Simulation summary

[PET-MAD-S 1.6 (machine-learned potential)] orthorhombic LaRu2Ga in Cmcm (remark: doubtful: it relaxed to a cell whose proportions differ from the given one's by over 8%): lowest zone-centre optic mode frequency (negative when imaginary) = 52.88 cm^-1
[SOGGA] cubic W3Ir in Pm-3n: lowest zone-centre optic mode frequency (negative when imaginary) = 96.62 cm^-1